Calculated properties

Calculations on In5Te2SeS2 [R-3m] with r2SCAN+SOC (remark: doubtful) yield a DOS within ~0.2 eV of E_F of 0.352 states/eV per atom.
With r2SCAN, we obtain for Ta substituting for Ir in Nb3Ir [Pm-3n] (1 in 8) a lattice parameter a of 5.162 angstrom, a ⟨d⟩ from the doped site to its 12 NNs of 2.903 angstrom and an atomic volume change ΔΩ/Ω_0 of 0.867 %.
With r2SCAN-L, we obtain for Co5Pd3 [Amm2] a theoretical energy band gap of 0.00 eV.
With r2SCAN, we obtain for substitutional niobium on the titanium site (NbTi) in Zr3Ti3Ge2P [P-62m] (substituted fraction x = 1/9) a substitution energy of 0.50 eV.
Calculations on P substituting for Si (site 3 of 4) in GeSi3 [P-4m2] (1 in 24) with LDA (remark: doubtful: it includes the strain energy of another functional's geometry) yield a substitution energy of 0.12 eV.
Calculations on MnFeNi2 [R3m] with HSE06 (remark: doubtful: it includes the strain energy of another functional's geometry) yield a ΔE_f of 0.32 eV per atom.
With r2SCAN, we obtain for a neutral native calcium interstitial (Ca(i)) in CaIn2SnTe4 [P2/m] (supercell size: 32 atoms, reference: pure elements) a defect formation energy of -1.46 eV.
Calculations on substitutional lead on the yttrium site (PbY) in ThSi2-type YSi2 [I41/amd] (substituted fraction x = 1/10) with WC yield a DOS within ~0.4 eV of E_F of 0.427 states/eV per atom.
Calculations on a NiV2S4(010) slab [C2/m] (slab thickness = 4.8 Å) with LDA (remark: doubtful: it includes the strain energy of another functional's geometry) yield a surface energy of 0.98 J m-2.
With PBEsol, we obtain for a neutral oxygen interstitial defect (O(i)) in In2AlAs3 [P-3m1] (24-atom simulation cell) a DOS within ~0.4 eV of E_F of 0.375 states/eV per atom.
Calculations on a VRu4Ge3(100) slab [I4/mmm] (slab thickness = 6.3 Å) with HSE06 (remark: doubtful: it includes the strain energy of another functional's geometry) yield a surface energy of 1.81 J m-2.
With r2SCAN, we obtain for the (10-10) surface of CrGe [P6/mmm] (18.6 Å film) a mean nearest-neighbour (NN) spacing of 2.439 angstrom, a slab thickness between the outermost nuclei of 17.34 angstrom and a shortest interatomic distance d_min of 2.295 angstrom.
Calculations on a neutral platinum-site vacancy (VPt) in MgWPt2 [P4/mmm] (supercell size: 32 atoms, reference: pure elements) with r2SCAN+D3(BJ)+SOC yield a defect formation energy of 3.08 eV.
Calculations on a neutral tellurium-site vacancy (v(Te)) in V3Te2 [I4/mmm] (25-atom simulation cell) with r2SCAN+D3(BJ) yield a mean outward relaxation of the nearest neighbours around the defect of 0.042 angstrom and a displacement d_max of the most displaced host atom of 0.248 angstrom.
Calculations on substitutional tantalum on the tungsten site (TaW) (next to 2 Ge and 8 Si) in WMoGeSi3 [P4/mmm] (substituted fraction x = 1/8) with HSE06 yield a DOS within ~0.4 eV of E_F of 0.121 states/eV per atom.
Calculations on a neutral B vacancy (site 2 of 2) in Ta4B3Sn [P63/mmc] (48-atom cell, from the pure elements) with r2SCAN yield a defect formation energy of 2.45 eV.
Calculations on neutral antisite gold on the zinc sublattice (AuZn) in Ba4Au3Zn [Pmm2] (32-atom simulation cell) with HSE06 yield a DOS within ~0.4 eV of E_F of 0.631 states/eV per atom.
With HISS, we obtain for a film with its surfaces parallel to the (100) planes of Mg2Ru2Sn (slab thickness of about 10 Å, surface indexed in the ordered cell) (remark: doubtful: the cells may be in different spin or electronic states, so their differences needn't come from the stated change) a DOS within ~0.2 eV of E_F of 0.402 states/eV per atom.
Calculations on substitutional lead on the aluminum site (PbAl) (next to 1 Au and 3 Ge) in CaAuAl4Ge2 [R-3m] (substituted fraction x = 1/16) with rev-vdW-DF2 yield a DOS within ~0.4 eV of E_F of 0.200 states/eV per atom.
Calculations on a Hf3MnN(110) slab [Cmcm] (slab thickness = 6.2 Å) with HISS yield a highest spin moment of any atom of 4.527 μ_B.
With PBEsol, we obtain for a neutral arsenic-site vacancy (VAs) in Al4P2AsSb [Amm2] (32-atom simulation cell) (remark: doubtful: the moment doesn't fit the electron count, so bands are partly filled on this k-mesh) a total spin moment m_s of the cell of 0.556 μ_B and a highest spin moment of any atom of 0.040 μ_B.
With PET-OMAD-S (machine-learned potential), we obtain for Zr2Ta4Mo2SiGe3 [C2] a K_0 of 177 GPa.
With HSE06+D3, we obtain for a sheet of GeSSe [Pmm2] (2 layers) a cleavage energy E_cl of 0.19 J m-2.
With WC, we obtain for a neutral O vacancy (site 1 of 3) in Sr2CaNbO6 [P21/c] (40-atom cell, from the pure elements) (remark: doubtful: it includes the strain energy of another functional's geometry) a defect formation energy of -0.30 eV.